[r2SCAN+D4] Ge2Te5Y2 (P-3m1): calculated band gap = 1.0 eV